First-principles data

Formula  Case  Method  Remark  Switching barrier from the polar form [meV per 5-atom cell]  Back-switching barrier from the reversed form [meV per 5-atom cell]
an α-In2Se3-type monolayer of In2Se2Te (Se-In-Se-In-Te from the bottom)  the polar form is the one with its fourfold metal below, uniform polarization reversal at fixed lattice  r2SCAN+rVV10  not checked against measurements; rough, as the gap is nearly or fully closed  68.35  70.29